Computed values

[PBEsol+DMFT] CuTi2Sb3 in P-4m2, No. 115, on the lattice of CuTa2Sb3: highest long-lived on-site d-electron moment in the paramagnetic (PM) phase = 0.247 μB, largest instantaneous d-shell moment m_inst = 1.668 μB, m*/m_band = 1.219
[PBEsol+DMFT] Fe3Ge in Fm-3m: highest long-lived on-site d-electron moment in the paramagnetic (PM) phase = 2.350 μB, largest instantaneous d-shell moment m_inst = 2.607 μB
[PBEsol+DMFT] Co2Rh2NiAg in Amm2, No. 38, on the lattice of Co2Cu2NiAg: highest long-lived on-site d-electron moment in the paramagnetic (PM) phase = 1.315 μB, largest instantaneous d-shell moment m_inst = 1.775 μB, m*/m_band = 2.665
[PBEsol+DMFT] Ni5InP in P4/mmm, No. 123: highest long-lived on-site d-electron moment in the paramagnetic (PM) phase = 0.038 μB, largest instantaneous d-shell moment m_inst = 0.985 μB, m*/m_band = 1.361